Computed values

formula  symmetry  system  lab value  method  remark  electron affinity [eV]
Ga6SeS5  -  two-dimensional (2D) nanosheet  -  HSE06@PBE  doubtful  3.3
AlN  Fm-3m  (110) surface, 8.6 Å film  AlN (wurtzite, P63mc): electron affinity = 1.9 eV (298 K)  PBE+D3(BJ)  -  3.5
GeTe  -  sheet  -  HSE06 hybrid DFT  -  3.2
Cs2SnBr2I4  Imm2  (110) surface, 13.2 Å film  -  HSE06@PBE  -  5.0
BN  P-6m2  two-dimensional (2D) nanosheet, 3-layer stack  BN (cubic, F-43m): electron affinity = -0.3 eV  rVV10  -  1.4
Cd3Br4Cl2  P-1  two-dimensional (2D) nanosheet, layer number N = 1  -  PBEsol+D3  -  4.0
Ca2NCl  P-3m1  (11-20) surface, 7.2 Å thick  -  HSE06@PBE  -  1.5
Sr2CaF6  P-3m1  (11-20) surface, 3.9 Å thick  -  HSE06@PBE  -  1.0
ordered Mg0.5Zn0.5S0.25Te0.75  Cm  (010) surface, 8.5 Å thick  -  DFT (PBEsol)  -  3.4
K2TiF6  P-3m1  (10-10) surface, 19.8 Å film  -  r2SCANh  -  2.1
CdI2-type HfSe2  -  two-dimensional (2D) nanosheet, 4-layer stack  -  rev-vdW-DF2  -  5.2
ordered Ga0.25Al0.75Sb  R3m  (11-20) surface, 6.6 Å thick  -  DFT-LDA  -  4.8